SnTeS4 (#10)
functional: RPA@r²SCAN
ΔEf: -0.3 eV/atom